Calculated properties

formula  symmetry  system  method  result  experiment
hafnium nickel germanide HfNiGe  P4/nmm  lattice fixed to that of TaNiGe  DFT (r2SCAN)  nearest-neighbor distance averaged over all atoms 2.466 Å; Hf-site bond length averaged over the 13 nearest neighbours 2.912 Å  -
Mg<sub>4</sub>CdHgSn<sub>2</sub>Se<sub>8</sub>  Pm  -  PET-MAD-S 1.6 (machine-learned potential)  G<sub>Hill</sub> 12.58 GPa; E<sub>VRH</sub> 34.26 GPa; Poisson's ratio (Hill) 0.362; longitudinal wave speed c<sub>L</sub> in a polycrystal 3.514 km s⁻¹; polycrystalline transverse sound velocity 1.634 km s⁻¹; Debye temperature from elastic constants 180.0 K  -
tantalum titanium vanadium carbide Ta<sub>2</sub>TiVC<sub>3</sub>  Cm  -  PET-OMat-S (machine-learned potential)  ΔE<sub>f</sub> -0.72 eV per atom  -
dicobalt carbide  Pnnm  under uniaxial strain of -0.75% in the [100] direction  PET-OMAD-S (machine-learned potential)  strain energy 0.296 meV atom⁻¹; uniaxial stress σ (positive in tension) -1.401 GPa  -
R-Nb2O5  C2/m  +2.4% uniaxial strain along [001]  GLLB-SC  calculated E<sub>g</sub> (direct) 5.416 eV  unstrained Nb2O5 (orthorhombic, Pbam): band gap 3.5 eV
ruthenium chromium arsenide RuCrAs<sub>2</sub>  Pmc2<sub>1</sub>  -  SevenNet-0 (machine-learned potential)  B<sub>0</sub> 121 GPa  -
intermetallic Y<sub>2</sub>AlCo<sub>3</sub>  R-3m  -  N12  ΔE<sub>f</sub> -0.32 eV per atom  -
barium indium oxide Ba<sub>3</sub>In<sub>2</sub>O<sub>6</sub>  I4/mmm  under uniaxial strain of +1.5% in the [100] direction  DFT (PBEsol)  electron effective mass 0.31 m_0  -